According to r²SCAN on HSE06 geometries, the silicon–vacancy complex (Si<sub>Al</sub>–V<sub>Al</sub>) in α-aluminium oxide (R-3c, no. 167) (charge +1, spin 3/2, about C3 symmetry, nucleus: O with 4 Al at 1.86 to 2.07 Å, 2.28 Å from the atom with the most spin, mean of 3 alike) (remark: the ground state is unsure; in a test radical the isotropic part was over 25% off the all-electron value) has an isotropic ¹⁷O hyperfine constant A<sub>iso</sub> of -13.4 MHz and an axial component of the ¹⁷O hyperfine tensor, (A∥ − A<sub>iso</sub>)/2 of -9.26 MHz.
According to r²SCAN, a freestanding nanowire (growth direction [100], diameter 1.35 nm) of copper dialuminide (I4/mcm, no. 140) (60 atoms/cell, cell formula Al<sub>40</sub>Cu<sub>20</sub>) has a broken-bond fraction of the ideal bulk-truncated structure (bulk bonds ≤ 3.06 Å) of 19 % and a fraction of atoms with CN < CN_bulk in the ideal bulk-truncated structure of 53 %.
At the r²SCAN level, Br on Ge's site in diamond-cubic Ge (Fd-3m) (charge +1) (remark: rough, as its electronic state depends on the k-points) shows a d(Br–Ge) to the closest Ge atom of 2.69 Å and a d(Br–Ge) for the 2nd–4th nearest Ge atoms of 2.83 Å.
According to r²SCAN, an extra Au atom in amorphous As2Se3 (charge +1, mean over cells' lowest sites) (remark: this method missed its lab check; a learned potential made the glass; the guest binds to a flaw of the glass in some cells) has a minimum interatomic distance to Au of 2.45 Å.
According to transition-state theory on optB88-vdW//r²SCAN+rVV10, the reaction Mo(cht)(CO)3 → Mo(cht)(CO)2* + CO (Mo(cht)(CO)3 = tricarbonyl(cycloheptatriene)molybdenum) at a full inhibitor layer of acetic acid (bound by AcOH + NH2* → C2H3O2* + NH3; 4.3 per nm²), less one molecule per cell, on amorphous Si<sub>3</sub>N<sub>4</sub> with 4.3 NH<sub>2</sub> and 4.3 NH per 100 Å² of surface (1.16 nm² slab cell, gas phase at 10 Pa) (remark: not checked against measurements; its edge-sharing tetrahedra may be unusually reactive; one patch of a glass that a learned potential made; the slab has a lower form; with estimated vibrations) has a log₁₀ of the net reaction rate per surface site (s⁻¹) at 150 °C, side reactions ignored of -10.0, a log₁₀ of the net reaction rate per surface site (s⁻¹) at 250 °C, side reactions ignored of -8.4 and a log₁₀ of the net reaction rate per surface site (s⁻¹) at 350 °C, side reactions ignored of -7.2.
According to r²SCAN, F at the Σ7 (21-30)[0001] symmetric tilt grain boundary in hcp Ru (most stable site, one solute atom per 0.61 nm²) has a closest F-Ru separation at the solute atom of 2.06 Å, a Bader charge on the F solute atom of -0.72 e, a m<sub>Hirshfeld</sub> of the F solute of 0.00 μ_B and a V<sub>Vor</sub>(F solute) of 13.8 Å³.
At the LAK level, Hf2PdSb3 (P-4m2) (r2SCAN structure) shows an average carrier speed at the Fermi level of 6.41 ×10⁵ m/s.
At the r²SCAN on HSE06 geometries level, the nitrogen–vacancy complex (N<sub>O</sub>–V<sub>In</sub>) in IGZO (P2/m, no. 10) (Ga and Zn ordered in rows, charge 0, spin 1, on the In site with 6 O at a mean 2.19 Å and the O site with 1 Ga and 3 In at a mean 2.15 Å, about C1 symmetry, nucleus: Zn with 4 O at 1.94 to 2.19 Å and 1 N at 2.13 Å, 2.13 Å from the atom with the most spin) shows an eQV_zz/h (⁶⁷Zn) of 12.2 MHz and an atomic spin population (Voronoi partitioning) of 0.059 electrons.
At the r²SCAN level, Ca-doped polar orthorhombic HfO<sub>2</sub> (Pca2₁) with Ca on 6.25% of cation sites and charge-compensating vacancies on 3.12% of O sites (relaxed lattice parameters and positions (zero stress), one Hf<sub>30</sub>Ca<sub>2</sub>O<sub>62</sub> SQS, no configurational averaging) (remark: not checked against measurements) shows a bulk modulus (Voigt–Reuss–Hill average) of 207 GPa and a shear modulus (Voigt–Reuss–Hill average) of 103 GPa.
At the RPBE level, the Al adatom on Al-terminated I4/mmm Al4Ca(112) (ideal cut, lowest-energy termination) (remark: the same calculation in r2SCAN missed its lab check on pure metals' adatoms) shows an E<sub>m∥</sub>, migration barrier in the [-110] direction of 0.67 eV, a sum of formation and migration energies for diffusion along [-110], stoichiometric composition at 300 °C of 1.08 eV, a barrier height for migration crosswise to [-110] of 0.81 eV and a diffusion activation energy Q = E<sub>f</sub> + E<sub>m</sub> across [-110], stoichiometric crystal at 300 °C of 1.22 eV.
At the r²SCAN+rVV10 level, the etch step CH3Cl(g) → CH3 (on 3 Mo) + Cl (on 3 Mo) (CH3Cl breaking its C-Cl bond) on clean (110) surface of molybdenum (A = 1.12 nm² per surface cell) (remark: its electronic state is in doubt) shows a Bader charge of the reacting Mo atom in the activated complex of 0.13 e, a Bader charge of the reacting C atom in the activated complex of -0.03 e and a Bader charge of the reacting Cl atom in the activated complex of -0.53 e.
At the DD-RSH-CAM level, lead at a substitutional site in cubic diamond (carbon) (remark: spin-orbit coupling matters here, and is left out; not converged with the cell's size) shows a (+/0) donor level above the valence band of 0.45 eV and a donor ionization energy (+/0) of 5.11 eV.
According to r²SCAN on r²SCAN+rVV10 geometries, the reaction Si-O + H2S → Si-SH + H-O of one molecule with one Si-O bond in organosilica glass (SiCOH) with Si:CH3 = 3:2 (model composition Si<sub>27</sub>C<sub>18</sub>O<sub>45</sub>H<sub>54</sub>) (one representative site, d(Si–O) = 1.63 Å, ∠Si–O–Si = 148°, attacked Si bound to 3 O + 1 C, leaving O to 2 Si) (remark: the same calculation in r2SCAN+rVV10 missed its lab check on reaction energies; the glass is a bond-switching model) has a ΔE<sub>r</sub> with respect to the isolated gas molecule and the empty glass host (exothermic if < 0) of 1.02 eV.
At the r²SCAN level, w-AlN:Sc with Sc at 16.7% of cation sites, filling adjacent (0001) cation layers successively (relaxed lattice, Al<sub>40</sub>Sc<sub>8</sub>N<sub>48</sub> simulation cell) shows an ε<sub>⊥</sub>(0) relative to c at fixed strain of 8.81 and a static relative permittivity ε<sub>r</sub> along c at constant strain of 10.07.
According to ωB97X-D3(BJ), gaseous Ga(tBu)3⁻ (doublet, anion of: tris(tert-butyl)gallium) has a Ga–C distance (center to ligand) of 2.084 Å and an angle between two Ga–C bonds of 112 degrees.
At the transition-state theory on ωB97M-V//r²SCAN+rVV10 level, MoO2Cl2 adsorbed on a full inhibitor layer of acetylacetone (enol) (bound by Hacac + OH* → C5H7O2* + H2O; 2.0 per nm²), less one molecule per cell, on amorphous TiO<sub>2</sub> surface bearing 4.1 OH groups per nm² (slab cell with a surface area of 1.46 nm²) (remark: not checked against measurements; a better pose may have been missed; one patch of a glass that a learned potential made; with estimated vibrations) shows a molecular desorption activation energy from the local Arrhenius slope at 400 °C of 1.07 eV, a log10(k<sub>des</sub>/s⁻¹) for molecular desorption at 250 °C of 6.8, a log10(k<sub>des</sub>/s⁻¹) for molecular desorption at 400 °C of 9.1 and a log10(k<sub>des</sub>/s⁻¹) for molecular desorption at 550 °C of 10.6.